Calculated properties

perovskite SrZrO3 with 1 Sc substituting for Zr and 1 H interstitial per 8 formula units, most stable of the configurations tested, unstressed, P1 space group; PBEsol (remark: not checked against measurements); wavenumber of the lowest-lying optic mode at the Brillouin-zone centre (41-atom cell, no LO–TO splitting): 71 cm-1; frequency of the hardest optical Γ mode in the 41-atom cell with no LO-TO correction: 3107 cm-1
rock-salt MgO with 1 Ga for Mg and 1 Li for Mg in 16 formula units, lowest arrangement found, stress-free, space group I4/mmm; PBEsol (remark: not checked against measurements); wavenumber of the lowest-lying optic mode at the Brillouin-zone centre (32-atom cell, no LO–TO splitting): 193 cm-1; frequency of the hardest optical Γ mode in the 32-atom cell with no LO-TO correction: 590 cm-1
perovskite CaTiO3 with 1 Ga and 1 Ta both substituting for Ti per 8 formula units, most stable of the configurations tested, unstressed, P1 space group; PBEsol (remark: not checked against measurements); wavenumber of the lowest-lying optic mode at the Brillouin-zone centre (40-atom cell, no LO–TO splitting): 49 cm-1; frequency of the hardest optical Γ mode in the 40-atom cell with no LO-TO correction: 835 cm-1
perovskite BaTiO3 with 2 substitutional Nd_Ba and 1 V_Ba in 8 formula units, lowest-energy configuration found, relaxed to zero stress, space group P4mm; PBEsol (remark: not checked against measurements); wavenumber of the lowest-lying optic mode at the Brillouin-zone centre (39-atom cell, no LO–TO splitting): 61 cm-1; frequency of the hardest optical Γ mode in the 39-atom cell with no LO-TO correction: 796 cm-1